Relaxed structures from a DFT study of these cases, among others:
- the reaction OH(surface) + HCl(g) → Cl(surface) + H2O(g) on GaN(0001), with OH on three in four of the top Ga atoms and H2O on the rest, after replacing 1.0 OH per nm² by Cl
- the reaction OH(surface) + 1/2 Cl2(g) → Cl(surface) + 1/2 O2(g) + 1/2 H2(g) on GaN(0001), with OH on three in four of the top Ga atoms and H2O on the rest, after replacing 1.0 OH per nm² by Cl
- the reaction OH(surface) + HCl(g) → Cl(surface) + H2O(g) on GaN(0001), with OH on three in four of the top Ga atoms and H2O on the rest, after replacing 2.9 OH per nm² by Cl
- the reaction OH(surface) + 1/2 Cl2(g) → Cl(surface) + 1/2 O2(g) + 1/2 H2(g) on GaN(0001), with OH on three in four of the top Ga atoms and H2O on the rest, after replacing 2.9 OH per nm² by Cl
- the removal of one surface atom as GaCl3(g) on GaN(0001), with OH on three in four of the top Ga atoms and H2O on the rest, after replacing 2.9 OH per nm² by Cl
- the reaction OH(surface) + HCl(g) → Cl(surface) + H2O(g) on GaN(0001), with OH on three in four of the top Ga atoms and H2O on the rest, after replacing 5.7 OH per nm² by Cl
- the reaction OH(surface) + 1/2 Cl2(g) → Cl(surface) + 1/2 O2(g) + 1/2 H2(g) on GaN(0001), with OH on three in four of the top Ga atoms and H2O on the rest, after replacing 5.7 OH per nm² by Cl
- the removal of one surface atom as GaCl3(g) on GaN(0001), with OH on three in four of the top Ga atoms and H2O on the rest, after replacing 5.7 OH per nm² by Cl

They can include metastable forms and reference structures, such as a clean host or a free molecule. Learned potentials proposed many of the starting structures, and made any amorphous part.

The surface at one coverage (ClGa48H23N48O11), relaxed in r2SCAN+rVV10 with the first 57 atoms held:
131
Lattice="11.0056 0 0 -5.5028 9.5311 0 0 0 31" pbc="T T F"
H 1.828 0.011 2
H -0.904 1.588 2.001
H 1.827 3.166 2.001
H 7.331 3.188 2
H 4.599 4.765 2.001
H 7.33 6.343 2
H 1.828 6.365 2.001
H -0.904 7.942 2.001
H 1.828 9.52 2.001
N 7.339 0.003 3.021
N 4.586 1.588 2.954
N 10.085 1.588 3.021
N 1.836 3.18 3.021
N 7.339 3.174 3.02
N -0.917 4.766 2.954
N 4.582 4.765 3.021
N -3.667 6.357 3.02
N 1.836 6.351 3.021
N -0.921 7.942 3.021
N 4.586 7.943 2.954
N -3.667 9.528 3.02
Ga 3.708 0.068 3.604
Ga 0.917 1.588 3.64
Ga 6.341 1.589 3.604
Ga 3.708 3.109 3.604
Ga -1.795 3.245 3.604
Ga 0.839 4.766 3.604
Ga 6.42 4.765 3.64
Ga -1.795 6.286 3.604
Ga 3.708 6.422 3.604
Ga 0.917 7.943 3.641
Ga 6.342 7.943 3.604
Ga 3.708 9.463 3.603
N 3.668 0 5.56
N 9.171 0 5.56
N 0.917 1.589 5.56
N 6.42 1.589 5.56
N -1.834 3.177 5.56
N 3.668 3.177 5.56
N 0.917 4.766 5.56
N 6.42 4.766 5.56
N -1.834 6.354 5.56
N 3.668 6.354 5.56
N -4.586 7.943 5.56
N 0.917 7.943 5.56
Ga 1.834 0 6.198
Ga 7.337 0 6.198
Ga -0.917 1.589 6.198
Ga 4.586 1.589 6.198
Ga 1.834 3.177 6.198
Ga 7.337 3.177 6.198
Ga -0.917 4.766 6.198
Ga 4.586 4.766 6.198
Ga -3.669 6.354 6.198
Ga 1.834 6.354 6.198
Ga -0.917 7.943 6.198
Ga 4.586 7.943 6.198
N -0.916 1.592 8.139
N 4.59 1.596 8.148
N 1.835 3.173 8.142
N 7.341 3.166 8.14
N -0.915 4.768 8.137
N 4.584 4.773 8.138
N 7.336 6.341 8.126
N 1.828 6.361 8.145
N -0.91 7.94 8.143
N 4.583 7.957 8.135
N -3.666 9.526 8.133
N 1.825 9.525 8.158
Ga 3.676 0 8.777
Ga 9.168 0.011 8.799
Ga 0.916 1.579 8.774
Ga 6.419 1.589 8.813
Ga -1.828 3.185 8.795
Ga 3.671 3.184 8.784
Ga 0.913 4.767 8.787
Ga 6.425 4.754 8.777
Ga -1.839 6.352 8.789
Ga 3.667 6.373 8.777
Ga 0.911 7.936 8.828
Ga 6.42 7.927 8.767
N 3.673 0.007 10.713
N 9.165 0.027 10.748
N 0.93 1.568 10.715
N -1.821 3.19 10.731
N 3.67 3.204 10.747
N 6.419 4.736 10.704
N 0.92 4.756 10.73
N -1.85 6.348 10.718
N 3.68 6.393 10.711
N 6.428 7.918 10.694
N 6.409 1.588 10.778
N 0.904 7.924 10.801
Ga 1.829 3.174 11.306
Ga 4.601 4.801 11.291
Ga -3.664 9.503 11.28
Ga -0.904 1.611 11.386
Ga 4.566 1.594 11.388
Ga 7.358 3.176 11.394
Ga -0.916 4.778 11.395
Ga 1.859 6.33 11.399
Ga 7.328 6.332 11.377
Ga -0.958 7.933 11.394
Ga 4.606 7.974 11.368
Ga 1.831 9.527 11.396
O 4.219 1.708 13.196
O -0.518 1.796 13.177
O 1.881 2.88 13.219
O 7.636 3.37 13.204
O -0.715 5.088 13.191
O 4.619 5.066 13.205
O 2.216 6.055 13.178
O 7.038 6.179 13.191
O -1.36 8.085 13.19
O 4.924 8.114 13.174
O -3.702 9.236 13.198
H 2.709 2.332 13.421
H 3.74 5.516 13.425
H 5.41 5.661 13.401
H -4.568 8.748 13.399
H -2.892 8.663 13.398
H 1.027 2.402 13.451
H 7.398 5.314 13.458
Cl 7.386 0.051 13.6
H 1.456 5.672 13.639
H -1.226 7.223 13.613
H 4.199 8.551 13.64
H 4.439 0.89 13.661
H 9.705 2.033 13.69
H 7.017 2.859 13.738
H -1.307 4.534 13.712

The surface at one coverage (Cl3Ga48H21N48O9), relaxed in r2SCAN+rVV10 with the first 57 atoms held:
129
Lattice="11.0056 0 0 -5.5028 9.5311 0 0 0 31" pbc="T T F"
H 1.828 0.011 2
H -0.904 1.588 2.001
H 1.827 3.166 2.001
H 7.331 3.188 2
H 4.599 4.765 2.001
H 7.33 6.343 2
H 1.828 6.365 2.001
H -0.904 7.942 2.001
H 1.828 9.52 2.001
N 7.339 0.003 3.021
N 4.586 1.588 2.954
N 10.085 1.588 3.021
N 1.836 3.18 3.021
N 7.339 3.174 3.02
N -0.917 4.766 2.954
N 4.582 4.765 3.021
N -3.667 6.357 3.02
N 1.836 6.351 3.021
N -0.921 7.942 3.021
N 4.586 7.943 2.954
N -3.667 9.528 3.02
Ga 3.708 0.068 3.604
Ga 0.917 1.588 3.64
Ga 6.341 1.589 3.604
Ga 3.708 3.109 3.604
Ga -1.795 3.245 3.604
Ga 0.839 4.766 3.604
Ga 6.42 4.765 3.64
Ga -1.795 6.286 3.604
Ga 3.708 6.422 3.604
Ga 0.917 7.943 3.641
Ga 6.342 7.943 3.604
Ga 3.708 9.463 3.603
N 3.668 0 5.56
N 9.171 0 5.56
N 0.917 1.589 5.56
N 6.42 1.589 5.56
N -1.834 3.177 5.56
N 3.668 3.177 5.56
N 0.917 4.766 5.56
N 6.42 4.766 5.56
N -1.834 6.354 5.56
N 3.668 6.354 5.56
N -4.586 7.943 5.56
N 0.917 7.943 5.56
Ga 1.834 0 6.198
Ga 7.337 0 6.198
Ga -0.917 1.589 6.198
Ga 4.586 1.589 6.198
Ga 1.834 3.177 6.198
Ga 7.337 3.177 6.198
Ga -0.917 4.766 6.198
Ga 4.586 4.766 6.198
Ga -3.669 6.354 6.198
Ga 1.834 6.354 6.198
Ga -0.917 7.943 6.198
Ga 4.586 7.943 6.198
N -0.918 1.605 8.13
N 4.589 1.586 8.143
N 1.835 3.17 8.128
N -0.921 4.771 8.141
N 4.591 4.774 8.143
N 7.338 6.337 8.145
N 1.837 6.356 8.142
N -0.914 7.944 8.144
N 4.586 7.95 8.139
N -3.666 9.523 8.13
N 1.83 9.53 8.144
N 7.327 3.171 8.155
Ga 3.666 0.003 8.793
Ga 9.174 0.018 8.775
Ga 0.916 1.577 8.768
Ga 6.414 1.578 8.82
Ga -1.84 3.188 8.799
Ga 3.673 3.179 8.772
Ga 0.915 4.758 8.767
Ga 6.416 4.757 8.818
Ga -1.833 6.358 8.8
Ga 3.674 6.363 8.788
Ga -4.579 7.933 8.774
Ga 0.918 7.943 8.793
N 3.661 0.001 10.737
N 9.19 0.039 10.703
N 0.923 1.57 10.688
N -1.844 3.207 10.744
N 3.666 3.188 10.699
N 0.927 4.751 10.704
N 3.676 6.387 10.747
N 0.921 7.931 10.742
N 6.429 7.922 10.708
N 6.407 1.559 10.786
N 6.404 4.749 10.778
N -1.831 6.368 10.752
Ga 1.837 3.158 11.278
Ga 1.837 6.344 11.317
Ga 4.606 7.981 11.303
Ga -0.899 1.623 11.367
Ga 4.554 1.603 11.398
Ga 7.334 3.158 11.409
Ga -0.901 4.78 11.396
Ga 4.561 4.771 11.401
Ga 7.334 6.346 11.386
Ga -0.914 7.959 11.368
Ga -3.676 9.524 11.375
Ga 1.87 9.512 11.401
O -0.577 1.789 13.168
O 4.167 1.897 13.177
O 1.731 2.938 13.192
O -0.503 4.94 13.18
O 4.133 4.869 13.183
O 1.875 6.059 13.217
O 4.687 8.261 13.199
O 2.328 9.236 13.157
O -3.955 9.507 13.19
H 0.852 2.439 13.373
H 2.522 2.379 13.431
H 2.713 5.501 13.406
H 1.023 5.569 13.44
H 3.822 8.739 13.422
H 5.501 8.819 13.403
H 9.691 2.217 13.625
Cl 7.39 2.989 13.591
Cl -3.639 6.359 13.572
Cl -0.735 8.246 13.571
H -3.371 8.868 13.621
H 4.467 1.177 13.745
H 4.364 4.054 13.65
H -1.237 5.282 13.706
H 1.609 8.912 13.711

The surface at one coverage (Cl3Ga48H21N48O9), relaxed in r2SCAN+rVV10 with the first 57 atoms held:
129
Lattice="11.0056 0 0 -5.5028 9.5311 0 0 0 31" pbc="T T F"
H 1.828 0.011 2
H -0.904 1.588 2.001
H 1.827 3.166 2.001
H 7.331 3.188 2
H 4.599 4.765 2.001
H 7.33 6.343 2
H 1.828 6.365 2.001
H -0.904 7.942 2.001
H 1.828 9.52 2.001
N 7.339 0.003 3.021
N 4.586 1.588 2.954
N 10.085 1.588 3.021
N 1.836 3.18 3.021
N 7.339 3.174 3.02
N -0.917 4.766 2.954
N 4.582 4.765 3.021
N -3.667 6.357 3.02
N 1.836 6.351 3.021
N -0.921 7.942 3.021
N 4.586 7.943 2.954
N -3.667 9.528 3.02
Ga 3.708 0.068 3.604
Ga 0.917 1.588 3.64
Ga 6.341 1.589 3.604
Ga 3.708 3.109 3.604
Ga -1.795 3.245 3.604
Ga 0.839 4.766 3.604
Ga 6.42 4.765 3.64
Ga -1.795 6.286 3.604
Ga 3.708 6.422 3.604
Ga 0.917 7.943 3.641
Ga 6.342 7.943 3.604
Ga 3.708 9.463 3.603
N 3.668 0 5.56
N 9.171 0 5.56
N 0.917 1.589 5.56
N 6.42 1.589 5.56
N -1.834 3.177 5.56
N 3.668 3.177 5.56
N 0.917 4.766 5.56
N 6.42 4.766 5.56
N -1.834 6.354 5.56
N 3.668 6.354 5.56
N -4.586 7.943 5.56
N 0.917 7.943 5.56
Ga 1.834 0 6.198
Ga 7.337 0 6.198
Ga -0.917 1.589 6.198
Ga 4.586 1.589 6.198
Ga 1.834 3.177 6.198
Ga 7.337 3.177 6.198
Ga -0.917 4.766 6.198
Ga 4.586 4.766 6.198
Ga -3.669 6.354 6.198
Ga 1.834 6.354 6.198
Ga -0.917 7.943 6.198
Ga 4.586 7.943 6.198
N 1.825 0.005 8.137
N 7.335 0.002 8.145
N 4.591 1.596 8.133
N 10.09 1.578 8.135
N 1.842 3.161 8.139
N 7.332 3.189 8.14
N -0.909 4.764 8.143
N -3.667 6.361 8.135
N 1.833 6.358 8.148
N -0.909 7.945 8.138
N 4.573 7.931 8.147
N 4.584 4.769 8.151
Ga 3.659 0.011 8.735
Ga 6.418 1.595 8.783
Ga -1.829 3.166 8.766
Ga 3.669 3.174 8.802
Ga 0.938 4.748 8.785
Ga 6.418 4.783 8.787
Ga 3.658 6.346 8.82
Ga -1.831 6.354 8.767
Ga 0.923 7.947 8.8
Ga 6.412 7.953 8.758
Ga 3.67 9.529 8.792
Ga 0.912 1.584 8.864
N 3.754 0.018 10.664
N 6.426 1.619 10.732
N 9.162 3.178 10.711
N 0.948 4.744 10.724
N 6.427 4.813 10.726
N -1.818 6.352 10.721
N 6.352 7.879 10.697
N 3.661 9.523 10.742
N 0.893 1.582 10.763
N 3.678 3.172 10.753
N 3.635 6.332 10.793
N 0.914 7.966 10.753
H 2.799 0.136 11.012
H -4.301 8.778 11.038
Ga -0.884 1.573 11.345
Ga 7.337 3.214 11.29
Ga -0.885 4.748 11.256
Ga -0.914 7.934 11.309
Ga 7.339 0.029 11.386
Ga 4.611 1.616 11.394
Ga 1.827 3.098 11.376
Ga 4.598 4.756 11.413
Ga 1.792 6.339 11.42
Ga -3.643 6.372 11.395
Ga 4.535 7.928 11.389
O 7.469 0.139 13.216
O 4.662 1.15 13.19
O 9.645 1.708 13.217
O 7.455 3.423 13.179
O 5.049 4.546 13.181
O -0.881 4.627 13.154
O 1.355 6.204 13.192
O -3.337 6.657 13.192
O -1.231 8.081 13.198
H 8.92 1.033 13.39
H -2.124 7.598 13.379
H -1.243 9.064 13.406
H 6.651 3.912 13.498
H -0.085 5.089 13.519
H 6.679 0.576 13.57
Cl 1.979 3.026 13.595
Cl 4.696 7.945 13.577
H 4.117 1.75 13.716
H 6.851 6.903 13.65
H 1.518 7.011 13.695
H 4.309 4.579 13.797
Ga -1.878 3.317 14.021
Cl -1.907 3.424 16.122

The surface at one coverage (Cl6Ga48H18N48O6), relaxed in r2SCAN+rVV10 with the first 57 atoms held:
126
Lattice="11.0056 0 0 -5.5028 9.5311 0 0 0 31" pbc="T T F"
H 1.828 0.011 2
H -0.904 1.588 2.001
H 1.827 3.166 2.001
H 7.331 3.188 2
H 4.599 4.765 2.001
H 7.33 6.343 2
H 1.828 6.365 2.001
H -0.904 7.942 2.001
H 1.828 9.52 2.001
N 7.339 0.003 3.021
N 4.586 1.588 2.954
N 10.085 1.588 3.021
N 1.836 3.18 3.021
N 7.339 3.174 3.02
N -0.917 4.766 2.954
N 4.582 4.765 3.021
N -3.667 6.357 3.02
N 1.836 6.351 3.021
N -0.921 7.942 3.021
N 4.586 7.943 2.954
N -3.667 9.528 3.02
Ga 3.708 0.068 3.604
Ga 0.917 1.588 3.64
Ga 6.341 1.589 3.604
Ga 3.708 3.109 3.604
Ga -1.795 3.245 3.604
Ga 0.839 4.766 3.604
Ga 6.42 4.765 3.64
Ga -1.795 6.286 3.604
Ga 3.708 6.422 3.604
Ga 0.917 7.943 3.641
Ga 6.342 7.943 3.604
Ga 3.708 9.463 3.603
N 3.668 0 5.56
N 9.171 0 5.56
N 0.917 1.589 5.56
N 6.42 1.589 5.56
N -1.834 3.177 5.56
N 3.668 3.177 5.56
N 0.917 4.766 5.56
N 6.42 4.766 5.56
N -1.834 6.354 5.56
N 3.668 6.354 5.56
N -4.586 7.943 5.56
N 0.917 7.943 5.56
Ga 1.834 0 6.198
Ga 7.337 0 6.198
Ga -0.917 1.589 6.198
Ga 4.586 1.589 6.198
Ga 1.834 3.177 6.198
Ga 7.337 3.177 6.198
Ga -0.917 4.766 6.198
Ga 4.586 4.766 6.198
Ga -3.669 6.354 6.198
Ga 1.834 6.354 6.198
Ga -0.917 7.943 6.198
Ga 4.586 7.943 6.198
N 4.584 1.586 8.128
N 10.085 1.589 8.137
N 1.832 3.173 8.127
N 7.333 3.187 8.135
N -0.917 4.775 8.145
N 4.595 4.771 8.138
N -0.907 7.942 8.145
N 4.576 7.936 8.149
N -3.68 9.523 8.136
N 1.835 9.526 8.14
N -3.659 6.352 8.151
N 1.837 6.358 8.152
Ga 3.669 0.006 8.746
Ga 6.41 1.59 8.744
Ga 0.916 1.594 8.767
Ga -1.835 3.185 8.77
Ga 3.675 3.175 8.822
Ga 0.922 4.761 8.79
Ga 6.416 4.772 8.8
Ga 3.669 6.341 8.82
Ga -1.824 6.362 8.814
Ga 0.923 7.944 8.815
Ga 6.407 7.929 8.784
Ga 3.668 9.53 8.789
N 9.171 0.013 10.737
N 0.906 1.588 10.712
N 6.491 1.606 10.676
N -1.838 3.189 10.711
N 3.675 3.169 10.701
N 0.915 4.752 10.731
N 6.391 7.918 10.738
N -1.905 9.465 10.682
N 6.423 4.779 10.761
N 3.675 6.344 10.787
N -1.815 6.379 10.776
N 0.931 7.952 10.771
H 3.955 0.827 11.033
H 5.531 1.738 11.009
Ga -0.926 1.606 11.328
Ga 1.903 3.16 11.29
Ga 7.357 3.212 11.322
Ga -3.726 9.513 11.285
Ga 7.338 0.008 11.402
Ga 4.564 4.681 11.373
Ga -0.903 4.767 11.382
Ga 1.83 6.328 11.4
Ga -3.66 6.359 11.407
Ga 4.562 7.941 11.403
Ga -0.897 7.968 11.44
O 1.673 0.125 13.171
O 7.382 0.494 13.18
O -0.743 1.915 13.197
O 1.858 2.932 13.194
O 7.337 2.922 13.202
O -1.011 4.405 13.178
H 7.342 1.843 13.349
H -0.911 2.943 13.32
Cl -0.921 8.441 13.549
H 2.63 3.339 13.631
H 6.58 3.349 13.647
Cl 4.593 4.385 13.595
Cl 1.647 6.225 13.573
Cl -3.645 6.409 13.583
Cl 4.445 8.175 13.587
H -3.746 8.806 13.643
H 8.027 0.001 13.706
H -0.43 4.962 13.715
Ga 0.878 1.572 14.035
Cl 0.944 1.515 16.133

The surface at one coverage (Cl6Ga48H18N48O6), relaxed in r2SCAN+rVV10 with the first 57 atoms held:
126
Lattice="11.0056 0 0 -5.5028 9.5311 0 0 0 31" pbc="T T F"
H 1.828 0.011 2
H -0.904 1.588 2.001
H 1.827 3.166 2.001
H 7.331 3.188 2
H 4.599 4.765 2.001
H 7.33 6.343 2
H 1.828 6.365 2.001
H -0.904 7.942 2.001
H 1.828 9.52 2.001
N 7.339 0.003 3.021
N 4.586 1.588 2.954
N 10.085 1.588 3.021
N 1.836 3.18 3.021
N 7.339 3.174 3.02
N -0.917 4.766 2.954
N 4.582 4.765 3.021
N -3.667 6.357 3.02
N 1.836 6.351 3.021
N -0.921 7.942 3.021
N 4.586 7.943 2.954
N -3.667 9.528 3.02
Ga 3.708 0.068 3.604
Ga 0.917 1.588 3.64
Ga 6.341 1.589 3.604
Ga 3.708 3.109 3.604
Ga -1.795 3.245 3.604
Ga 0.839 4.766 3.604
Ga 6.42 4.765 3.64
Ga -1.795 6.286 3.604
Ga 3.708 6.422 3.604
Ga 0.917 7.943 3.641
Ga 6.342 7.943 3.604
Ga 3.708 9.463 3.603
N 3.668 0 5.56
N 9.171 0 5.56
N 0.917 1.589 5.56
N 6.42 1.589 5.56
N -1.834 3.177 5.56
N 3.668 3.177 5.56
N 0.917 4.766 5.56
N 6.42 4.766 5.56
N -1.834 6.354 5.56
N 3.668 6.354 5.56
N -4.586 7.943 5.56
N 0.917 7.943 5.56
Ga 1.834 0 6.198
Ga 7.337 0 6.198
Ga -0.917 1.589 6.198
Ga 4.586 1.589 6.198
Ga 1.834 3.177 6.198
Ga 7.337 3.177 6.198
Ga -0.917 4.766 6.198
Ga 4.586 4.766 6.198
Ga -3.669 6.354 6.198
Ga 1.834 6.354 6.198
Ga -0.917 7.943 6.198
Ga 4.586 7.943 6.198
N 4.593 1.596 8.139
N 10.084 1.576 8.131
N 1.831 3.171 8.126
N 7.338 3.185 8.136
N -0.909 4.77 8.146
N 4.58 4.774 8.141
N 7.337 6.35 8.14
N -0.916 7.948 8.149
N 4.586 7.939 8.146
N -3.663 9.527 8.136
N 1.825 9.521 8.148
N 1.832 6.361 8.157
Ga 3.666 0.014 8.766
Ga 0.919 1.58 8.827
Ga 6.43 1.594 8.774
Ga -1.825 3.172 8.767
Ga 3.655 3.182 8.776
Ga 0.93 4.753 8.796
Ga 6.411 4.768 8.785
Ga -1.834 6.356 8.787
Ga 3.667 6.359 8.806
Ga -4.58 7.947 8.768
Ga 0.908 7.941 8.82
Ga 3.663 9.524 8.784
N 3.771 0.048 10.722
N 0.912 1.565 10.703
N 6.45 1.611 10.727
N -1.831 3.178 10.712
N 3.648 3.188 10.709
N 0.941 4.755 10.748
N 6.396 4.767 10.719
N -1.829 6.355 10.739
N 6.38 7.862 10.712
N 3.647 9.518 10.737
N 3.658 6.365 10.775
N 0.894 7.951 10.787
H 2.814 0.174 11.065
H -4.255 8.751 11.06
Ga -0.858 1.565 11.273
Ga 4.625 1.667 11.328
Ga 7.353 3.205 11.321
Ga -0.895 4.756 11.299
Ga 7.332 0.015 11.396
Ga 1.809 3.076 11.379
Ga 4.564 4.766 11.377
Ga 1.821 6.345 11.397
Ga 7.343 6.323 11.399
Ga -0.943 7.939 11.425
Ga 4.563 7.95 11.406
O 9.87 1.701 13.152
O 4.733 2.002 13.195
O 7.519 3.474 13.201
O 4.655 4.458 13.2
O -0.923 4.597 13.204
O 7.256 5.972 13.189
H 7.313 4.485 13.342
H 4.689 3.073 13.352
Cl 7.192 0.203 13.59
H 9.959 0.853 13.626
H 5.515 1.597 13.618
Cl 1.794 2.881 13.566
H -0.085 4.883 13.616
Cl 1.792 6.279 13.591
Cl -1.373 8.077 13.56
Cl 4.853 8.175 13.564
H 3.933 4.86 13.702
H -3.164 6.532 13.714
Ga 9.162 3.17 14.027
Cl -1.779 3.136 16.126

The surface at one coverage (Cl6Ga48H18N48O6), relaxed in r2SCAN+rVV10 with the first 57 atoms held:
126
Lattice="11.0056 0 0 -5.5028 9.5311 0 0 0 31" pbc="T T F"
H 1.828 0.011 2
H -0.904 1.588 2.001
H 1.827 3.166 2.001
H 7.331 3.188 2
H 4.599 4.765 2.001
H 7.33 6.343 2
H 1.828 6.365 2.001
H -0.904 7.942 2.001
H 1.828 9.52 2.001
N 7.339 0.003 3.021
N 4.586 1.588 2.954
N 10.085 1.588 3.021
N 1.836 3.18 3.021
N 7.339 3.174 3.02
N -0.917 4.766 2.954
N 4.582 4.765 3.021
N -3.667 6.357 3.02
N 1.836 6.351 3.021
N -0.921 7.942 3.021
N 4.586 7.943 2.954
N -3.667 9.528 3.02
Ga 3.708 0.068 3.604
Ga 0.917 1.588 3.64
Ga 6.341 1.589 3.604
Ga 3.708 3.109 3.604
Ga -1.795 3.245 3.604
Ga 0.839 4.766 3.604
Ga 6.42 4.765 3.64
Ga -1.795 6.286 3.604
Ga 3.708 6.422 3.604
Ga 0.917 7.943 3.641
Ga 6.342 7.943 3.604
Ga 3.708 9.463 3.603
N 3.668 0 5.56
N 9.171 0 5.56
N 0.917 1.589 5.56
N 6.42 1.589 5.56
N -1.834 3.177 5.56
N 3.668 3.177 5.56
N 0.917 4.766 5.56
N 6.42 4.766 5.56
N -1.834 6.354 5.56
N 3.668 6.354 5.56
N -4.586 7.943 5.56
N 0.917 7.943 5.56
Ga 1.834 0 6.198
Ga 7.337 0 6.198
Ga -0.917 1.589 6.198
Ga 4.586 1.589 6.198
Ga 1.834 3.177 6.198
Ga 7.337 3.177 6.198
Ga -0.917 4.766 6.198
Ga 4.586 4.766 6.198
Ga -3.669 6.354 6.198
Ga 1.834 6.354 6.198
Ga -0.917 7.943 6.198
Ga 4.586 7.943 6.198
N 7.341 0 8.125
N -0.901 1.593 8.144
N 4.577 1.579 8.142
N 1.833 3.179 8.145
N 7.34 3.175 8.128
N -0.921 4.772 8.15
N 4.587 4.761 8.134
N 1.837 6.355 8.146
N 7.329 6.36 8.144
N -0.913 7.941 8.145
N 4.581 7.939 8.137
N 1.833 -0.001 8.156
Ga 0.934 7.944 8.74
Ga 3.667 9.527 8.747
Ga 0.932 1.593 8.799
Ga 6.42 1.584 8.812
Ga 3.676 3.179 8.789
Ga 9.163 3.176 8.768
Ga 0.922 4.774 8.766
Ga 6.418 4.758 8.789
Ga -1.849 6.362 8.786
Ga 6.4 7.943 8.81
Ga -1.833 9.526 8.796
Ga 3.674 6.347 8.854
N 9.261 0.013 10.69
N 6.418 1.561 10.705
N 3.665 3.172 10.742
N 9.17 3.172 10.727
N 0.862 4.712 10.722
N 6.445 4.74 10.717
N 3.679 6.335 10.748
N -1.861 6.369 10.747
N 0.848 8.104 10.685
N 0.944 1.603 10.769
N 6.396 7.963 10.765
N -1.833 9.514 10.769
H 1.049 9.104 10.882
H 8.308 0.133 11.04
H 1.431 5.492 11.064
H 1.565 7.548 11.156
Ga -0.889 1.61 11.309
Ga 4.64 1.577 11.29
Ga 7.304 3.101 11.304
Ga -0.969 4.777 11.318
Ga 4.569 4.79 11.332
Ga 1.867 3.182 11.42
Ga 7.287 6.344 11.381
Ga -0.954 7.923 11.421
Ga 4.522 7.879 11.39
Ga -3.672 9.522 11.387
O 4.73 1.707 13.202
O 9.88 1.723 13.188
O 7.306 3.038 13.229
O -1.202 4.576 13.188
O 4.96 4.686 13.21
O 7.071 6.189 13.204
H 5.688 5.378 13.352
Cl 1.954 0.009 13.59
H 9.954 0.862 13.645
Cl 1.902 3.498 13.571
Cl -0.572 7.642 13.56
Cl 4.244 8.127 13.57
H 3.933 1.388 13.663
H -1.085 5.402 13.69
H -3.897 7.036 13.668
Ga 5.616 3.145 14.03
Ga 8.962 3.13 14.038
Cl 5.467 3.056 16.125
Cl 9.155 3.154 16.127

The surface at one coverage (Cl6Ga48H18N48O6), relaxed in r2SCAN+rVV10 with the first 57 atoms held:
126
Lattice="11.0056 0 0 -5.5028 9.5311 0 0 0 31" pbc="T T F"
H 1.828 0.011 2
H -0.904 1.588 2.001
H 1.827 3.166 2.001
H 7.331 3.188 2
H 4.599 4.765 2.001
H 7.33 6.343 2
H 1.828 6.365 2.001
H -0.904 7.942 2.001
H 1.828 9.52 2.001
N 7.339 0.003 3.021
N 4.586 1.588 2.954
N 10.085 1.588 3.021
N 1.836 3.18 3.021
N 7.339 3.174 3.02
N -0.917 4.766 2.954
N 4.582 4.765 3.021
N -3.667 6.357 3.02
N 1.836 6.351 3.021
N -0.921 7.942 3.021
N 4.586 7.943 2.954
N -3.667 9.528 3.02
Ga 3.708 0.068 3.604
Ga 0.917 1.588 3.64
Ga 6.341 1.589 3.604
Ga 3.708 3.109 3.604
Ga -1.795 3.245 3.604
Ga 0.839 4.766 3.604
Ga 6.42 4.765 3.64
Ga -1.795 6.286 3.604
Ga 3.708 6.422 3.604
Ga 0.917 7.943 3.641
Ga 6.342 7.943 3.604
Ga 3.708 9.463 3.603
N 3.668 0 5.56
N 9.171 0 5.56
N 0.917 1.589 5.56
N 6.42 1.589 5.56
N -1.834 3.177 5.56
N 3.668 3.177 5.56
N 0.917 4.766 5.56
N 6.42 4.766 5.56
N -1.834 6.354 5.56
N 3.668 6.354 5.56
N -4.586 7.943 5.56
N 0.917 7.943 5.56
Ga 1.834 0 6.198
Ga 7.337 0 6.198
Ga -0.917 1.589 6.198
Ga 4.586 1.589 6.198
Ga 1.834 3.177 6.198
Ga 7.337 3.177 6.198
Ga -0.917 4.766 6.198
Ga 4.586 4.766 6.198
Ga -3.669 6.354 6.198
Ga 1.834 6.354 6.198
Ga -0.917 7.943 6.198
Ga 4.586 7.943 6.198
N 7.341 0.003 8.124
N -0.904 1.589 8.147
N 4.572 1.582 8.147
N 1.827 3.178 8.145
N 7.336 3.175 8.135
N -0.924 4.77 8.15
N 4.589 4.759 8.133
N 1.842 6.358 8.138
N 7.332 6.359 8.144
N -0.905 7.943 8.142
N 4.583 7.936 8.134
N 1.832 0 8.155
Ga 6.416 1.576 8.74
Ga 3.665 9.517 8.744
Ga 0.93 1.59 8.803
Ga 3.665 3.187 8.779
Ga 9.168 3.175 8.765
Ga 0.922 4.786 8.761
Ga 6.417 4.767 8.784
Ga -1.839 6.372 8.792
Ga 0.94 7.939 8.834
Ga 6.402 7.941 8.806
Ga -1.832 9.511 8.796
Ga 3.667 6.347 8.85
N 6.355 1.645 10.691
N 3.651 3.18 10.736
N 9.17 3.163 10.73
N 0.858 4.705 10.715
N 6.442 4.734 10.716
N 3.704 6.324 10.74
N -1.858 6.376 10.748
N 0.88 8.132 10.698
N 3.758 9.515 10.688
N 0.929 1.593 10.774
N 6.407 7.952 10.761
N -1.842 9.503 10.765
H 6.684 0.719 10.996
H 1.394 5.515 11.047
H 2.8 9.436 11.035
H 1.57 7.559 11.181
Ga -0.908 1.585 11.315
Ga 4.531 1.58 11.297
Ga 7.339 3.169 11.332
Ga -0.966 4.789 11.308
Ga 4.567 4.788 11.337
Ga 1.842 3.186 11.419
Ga 7.31 6.35 11.377
Ga -0.841 7.932 11.397
Ga 4.546 7.858 11.386
Ga -3.672 9.508 11.39
O 4.744 1.68 13.189
O 9.88 1.712 13.197
O 7.314 3.007 13.231
O -1.206 4.572 13.18
O 4.973 4.662 13.21
O 7.055 6.164 13.197
H 5.71 5.356 13.345
Cl 1.947 0.016 13.592
Cl 1.913 3.494 13.57
Cl -0.644 7.613 13.579
Cl 4.25 8.118 13.564
H 9.952 0.849 13.652
H 3.992 1.299 13.679
H -1.104 5.413 13.668
H -3.887 6.998 13.68
Ga 5.617 3.123 14.032
Ga 8.98 3.127 14.044
Cl 5.464 2.996 16.122
Cl 9.141 3.159 16.134
